First-principles data

At the DFT-PBEsol level, a two-dimensional structure of ZrSnS₂Se₂ shows a work function of 5.89 eV.
At the DFT-PBEsol level, a sheet of TaSeS (remark: doubtful) shows a work function of 5.62 eV.
At the DFT-r2SCAN level, a two-dimensional structure of Cr₂Te₂P (remark: not the ground state) shows a work function of 5.16 eV.
At the DFT-r2SCAN level, a sheet of MoReSe4 shows a work function of 4.47 eV.
At the DFT (LDA) level, a two-dimensional structure of NiO (lattice fixed to that of SnO) (remark: doubtful) shows a work function of 5.37 eV.
According to DFT-r2SCAN, a sheet of Sn2VSe6 has a work function of 5.84 eV.
At the DFT-PBE level, a sheet of TaMoSe4 (-2.4% biaxial strain in its plane) shows a work function of 5.50 eV.
According to DFT-PBEsol, a two-dimensional structure of HfVSe₄ has a work function of 5.35 eV.
According to DFT (LDA), a two-dimensional structure of Zr₂MoTiSe₈ (remark: doubtful) has a work function of 5.38 eV.
At the DFT-PBE level, a two-dimensional structure of WVS₂Se₂ (remark: doubtful) shows a work function of 5.39 eV.
According to DFT-PBEsol, a two-dimensional structure of ReTe₂ has a work function of 3.84 eV.
At the DFT-r2SCAN level, a two-dimensional structure of NbWMoS₆ shows a work function of 5.98 eV.
According to DFT (LDA), a two-dimensional structure of CuSnO₂ (remark: doubtful) has a work function of 4.96 eV.
At the DFT-PBEsol level, a two-dimensional structure of CdO shows a work function of 4.47 eV.
According to DFT-r2SCAN, a two-dimensional structure of TaSe₂ has a work function of 4.74 eV.
At the DFT-r2SCAN level, a two-dimensional structure of NbS₂ (under an in-plane biaxial strain of +6%) shows a work function of 6.29 eV.